| formula | space group | case | measured | method | result |
|---|---|---|---|---|---|
| VZrTiN₃ | P3m1 | C incorporated on the N sublattice (C(N)) (next to 3 Ti and 3 V), 1 in 12 | - | PBEsol | unit cell dimension a 3.046 Å; cell parameter along the c axis 7.388 Å; ⟨d⟩ from the doped site to its 6 NNs 2.057 Å; change in average atomic volume 0.538 % |
| Ge3SSeTe | Cm | under -1.5% of biaxial strain in the (11-20) plane | - | PBE | unit cell dimension a 6.841 Å; unit-cell edge length b 4.032 Å; cell parameter along the c axis 10.26 Å |
| SnPtTe₄ | P2/m | Ga incorporated on the Sn sublattice (Ga(Sn)), 1 in 4 | - | PBE+D3(BJ) | unit cell dimension a 5.371 Å; unit-cell edge length b 4.122 Å; cell parameter along the c axis 7.191 Å; ⟨d⟩ from the doped site to its 6 NNs 2.853 Å; change in average atomic volume -1.689 % |
| Mo₃CrN₄ | P3̄m1 | Al incorporated on the Cr sublattice (Al(Cr)), 1 in 4 | - | PBEsol | unit cell dimension a 2.816 Å; cell parameter along the c axis 10.95 Å; ⟨d⟩ from the doped site to its 6 NNs 2.035 Å; change in average atomic volume 0.308 % |
| In₆AlP₃Sb₄ | Cm | Ti incorporated on the In sublattice (Ti(In)) (site 4 of 6), 1 in 18 | - | PBEsol | unit cell dimension a 7.562 Å; unit-cell edge length b 4.361 Å; cell parameter along the c axis 25.16 Å; ⟨d⟩ from the doped site to its 4 NNs 2.524 Å; change in average atomic volume -0.809 % |
| TiSiC₂ | P3m1 | In incorporated on the Si sublattice (In(Si)) (site 3 of 3), 16.7% In | - | PBEsol | unit cell dimension a 3.214 Å; cell parameter along the c axis 16.15 Å; ⟨d⟩ from the doped site to its 4 NNs 2.167 Å; change in average atomic volume 3.917 % |
| GeSi2 | P1 | Al substituting for Ge (next to 1 Ge and 3 Si), 1 in 8 | - | PBEsol | unit cell dimension a 3.905 Å; unit-cell edge length b 6.715 Å; cell parameter along the c axis 10.35 Å; ⟨d⟩ from the doped site to its 4 NNs 2.428 Å; change in average atomic volume 0.551 % |
| alpha-trisilicon tetranitride | - | O incorporated on the N sublattice (O(N)) (site 2 of 4), 1 in 16 | - | LDA | unit cell dimension a 7.784 Å; cell parameter along the c axis 5.582 Å; ⟨d⟩ from the doped site to its 3 NNs 1.804 Å; change in average atomic volume 1.263 % |
| TiNiGe₂ | - | (110)-cut slab, about 10 Å thick (on the ordered crystal's own axes) | - | PBE | unit cell dimension a 5.201 Å; unit-cell edge length b 7.085 Å; average nearest-neighbor distance ⟨dNN⟩ 2.446 Å; thickness excluding van der Waals radii 8.022 Å |
| Li3BN2 | P42/mnm | Zn substituting for B, 1 in 4 | - | r2SCAN | unit cell dimension a 4.771 Å; cell parameter along the c axis 5.221 Å; ⟨d⟩ from the doped site to its 2 NNs 1.754 Å; change in average atomic volume 7.383 % |
| InBP₂ | P4̄m2 | - | - | PBE | unit cell dimension a 3.585 Å; cell parameter along the c axis 5.611 Å |
| alpha-TiAu | - | - | a = 3.33 Å (TiCu type (B11), room-temperature phase) | PBE | unit cell dimension a 3.347 Å; cell parameter along the c axis 6.114 Å |
| In2GaSb3 | Cm | Ge substituting for Ga, 1 in 5 | - | r2SCAN | unit cell dimension a 7.868 Å; unit-cell edge length b 13.63 Å; cell parameter along the c axis 4.563 Å; ⟨d⟩ from the doped site to its 4 NNs 2.719 Å; change in average atomic volume 1.185 % |
| Cu₂InAlO₄ | R3̄m | Hg incorporated on the In sublattice (Hg(In)), 1 in 4 | - | PBEsol | unit cell dimension a 3.070 Å; cell parameter along the c axis 34.84 Å; ⟨d⟩ from the doped site to its 6 NNs 2.264 Å; change in average atomic volume 0.770 % |
| 1T-LiTiS2 | P-3m1 | - | a = 3.435, c = 6.18 Å (filled CdI2 type) | PBEsol | unit cell dimension a 3.388 Å; cell parameter along the c axis 6.180 Å; crystal density 3.215 g cm⁻³; average nearest-neighbor distance ⟨dNN⟩ 2.469 Å; closest atom–atom distance 2.445 Å |
| CoNi₃Al₄ | P4/mmm | Mn incorporated on the Co sublattice (Mn(Co)), 1 in 4 | - | PBEsol | unit cell dimension a 2.847 Å; cell parameter along the c axis 11.51 Å; ⟨d⟩ from the doped site to its 8 NNs 2.445 Å; change in average atomic volume 0.390 % |
| HfSnSe₄ | P3̄m1 | - | - | r²SCAN+D3(BJ) | unit cell dimension a 3.787 Å; cell parameter along the c axis 12.44 Å |
| ordered Ga₀.₅Al₀.₅Sb | R3m | Zn incorporated on the Ga sublattice (Zn(Ga)), 1 in 7 | - | PBE | unit cell dimension a 4.385 Å; cell parameter along the c axis 21.64 Å; ⟨d⟩ from the doped site to its 4 NNs 2.659 Å; change in average atomic volume -0.368 % |
| InSbTe3 | - | sheet | - | PBEsol | unit cell dimension a 4.247 Å; unit-cell edge length b 7.340 Å; average nearest-neighbor distance ⟨dNN⟩ 2.954 Å; thickness excluding van der Waals radii 7.065 Å; avg. distance from Te to its 3 NNs 2.987 Å |
| TiSn₂S₃Se₃ | P3m1 | Sb incorporated on the Sn sublattice (Sb(Sn)) (site 2 of 2), 1 in 8 | - | PBE+D3(BJ) | unit cell dimension a 3.666 Å; cell parameter along the c axis 17.60 Å; ⟨d⟩ from the doped site to its 6 NNs 2.674 Å; change in average atomic volume 0.057 % |
| PdNi5 | C2/m | Co substituting for Ni (next to 9 Ni and 3 Pd), 1 in 30 | - | PBEsol | unit cell dimension a 8.288 Å; unit-cell edge length b 2.541 Å; cell parameter along the c axis 7.015 Å; ⟨d⟩ from the doped site to its 12 NNs 2.521 Å; change in average atomic volume 0.034 % |
| ScN (scandium(III) nitride) | I4/mmm | O incorporated on the N sublattice (O(N)), under -1% of biaxial strain in the (001) plane, 1 in 16 | - | PBEsol | unit cell dimension a 3.126 Å; cell parameter along the c axis 4.491 Å; ⟨d⟩ from the doped site to its 6 NNs 2.255 Å; change in average atomic volume -0.174 % |
| LiAg7 | Fm-3m | Cu substituting for Ag (next to 12 Ag), 1 in 28 | - | LDA | unit cell dimension a 7.928 Å; ⟨d⟩ from the doped site to its 12 NNs 2.765 Å; change in average atomic volume -1.118 % |
| Ti3VAl2C2 | P3m1 | N substituting for C (next to 3 Ti and 3 V), 25% N | - | r2SCAN | unit cell dimension a 2.999 Å; cell parameter along the c axis 13.54 Å; ⟨d⟩ from the doped site to its 6 NNs 2.056 Å; change in average atomic volume -0.900 % |